Calculated properties

Within optB86b-vdW, intermetallic V3Co in Pm-3n (at the lattice parameters of V3Rh) is found to have a magnetization M of 0.0 μ_B/atom.
Cd4S2SeTe in Pm was studied in PET-OMAD-S (machine-learned potential), where its formation energy from the elements equals -0.5 eV atom⁻¹.
wurtzite InN (+1% (0001) biaxial strain) was studied in MACE-MPA-0 (machine-learned potential), where its E_strained − E_unstrained equals 2.215 meV atom⁻¹ and its direction-averaged in-plane stress σip (positive for tension) equals 2.165 GPa.
the strontium titanium ruthenium oxide Sr2TiRuO6 in I4/m was studied in DFT-r2SCAN, where its V/N equals 12 Å^3/atom.